Calculated properties

tetragonal ordered Cd0.4Hg0.2Zn0.4Te [I-4m2] by r2SCAN0 -> calculated band gap E_g 2.3 eV
Hg3Zn3S4Se2 [P3m1], +0.75% uniaxial strain along [11-20] by DFT (r2SCAN) -> volume 24 A^3/atom
orthorhombic CaFeF5 [Immm] by DFT (r2SCAN) -> maximum atom-resolved spin moment 4.253 μ_B
orthorhombic GaAl5As6 [Pmm2], pressure: 1 GPa by PET-OMat-S (machine-learned potential) -> volume 23 A^3/atom
tetragonal UPt2P2 [P4/nmm] by hybrid DFT (HSE06) -> net spin moment 0.5 μ_B/atom
rhombohedral InSnSe [R-3m] by r2SCAN+D3(BJ) -> E_form -0.4 eV per atom
tetragonal YO2 [I41/amd] by HSE12s -> calculated band gap E_g 0.0 eV
MnCo2In [Fm-3m] by DFT (r2SCAN) -> volume 14 A^3/atom
tetragonal Ta4RhAl [I422] by SOGGA11 -> E_form -0.3 eV per atom
hexagonal Nb3GeO6 [P6322], biaxial ε_∥ = +0.8%, (0001) plane by DFT (r2SCAN) -> volume 13 A^3/atom
orthorhombic germanium(IV) fluoride (GeF4) [Fdd2] by PBEsol+D3 (remark: doubtful: it relaxed to a cell whose proportions differ from the given one's by over 8%) -> calculated band gap E_g 5.1 eV
In3AlAs4 [P1] by MACE-MPA-0 (machine-learned potential) -> volume 28 A^3/atom